* trigonal CoAl5 (P-3m1, #164), (11-20) facet, d_slab = 8.4 Å: v2-sregTM magnetic moment per atom 0.13 Bohr magnetons per atom
* orthorhombic Ga2BN2P (Imm2, #44): PBEsol calculated direct gap Eg,dir 1.262 eV
* tetragonal NbW2Mo5 (I4/mmm, #139), V_Mo⁰ defect (next to 8 Mo), supercell of 32 atoms: r²SCAN density of states within about 0.4 eV of the Fermi energy 0.574 states/eV per atom
* MgSn3 (I4/mmm), neutral Sn vacancy (site 2 of 2), 32-atom cell: BEEF-vdW density of states within about 0.4 eV of the Fermi energy 0.539 states/eV per atom